First-principles data

formula & system & theory & remark & result \\
\hline
Si substituting for C close to the interface between SiO$_{2}$ and 4H-SiC(11$\bar{2}$0) & in 4H-SiC, 0.5 Å from interface 1, site coordinated by 4 Si & TASK & one site in one model; one charge is only metastable; includes a wider rearrangement of the stack; involves a charge that breaks a bond of the interface's own; the same calculation in HSE06 missed its lab check & transition level above valence band of 4H-SiC (+2/+1) -0.44 eV \\
near-interface carbon interstitial in Al$_{2}$O$_{3}$/4H-SiC(0001) & 1.7 Å inside the a-Al$_{2}$O$_{3}$ layer, measured from interface 2 with the C-face (000$\bar{1}$) of 4H-SiC, charge 0: bonded to 1 Al + 2 O, charge -4: bonded to 2 Al + 1 O & HSE06 hybrid DFT & one site in one model; includes a wider rearrangement of the stack; its rebonding leaves an atom further out short of a bond; involves a charge that breaks a bond of the interface's own; the defect moves or rebonds away from this site; not converged with the cell's size; this method missed its lab check & transition level above valence band of 4H-SiC (0/-1) 1.11 eV; transition level below conduction band of 4H-SiC (0/-1) 2.02 eV; transition level above valence band of amorphous Al2O3 (0/-1) 3.41 eV; transition level below conduction band of amorphous Al2O3 (0/-1) 2.03 eV; transition level above valence band of 4H-SiC (-1/-2) 1.13 eV; transition level below conduction band of 4H-SiC (-1/-2) 2.01 eV \\